Crystal & System & Theory & Remark & Lowest principal value of the migration dipole tensor, P$_{saddle}$ − ⟨P$_{ground}$⟩ with the ground state averaged over its orientations (positive when it dilates the lattice) [eV] & Intermediate principal value of the saddle-point elastic dipole tensor relative to the orientation-averaged ground state (positive = expansive) [eV] & max. principal value of the migration dipole tensor, transition state minus orientational average of the ground state (> 0 for expansion) [eV] \\
\hline
fluorite CaF$_2$ & diffusion of interstitial zinc, path: the lowest for long-range travel, charge +2 & PBEsol & a rival form or path lies close; not checked against measurements & 3.1 & 7.9 & 8.4 \\
zircon-type ZrSiO$_4$ & diffusion of interstitial nickel, path: the lowest for long-range travel along one line, charge +2 & HSE06 & the supercell may bias an open shell's anisotropy; not checked against measurements & -1.0 & 3.4 & 6.5 \\